W2Tc3 (P42/mnm): calculated and measured properties

### Band gap
| source | value | notes |
|---|---|---|
| r²SCAN | 0.00 eV | calculated |
| measured | 0 eV | CrFe type (tP30), a metal, no gap |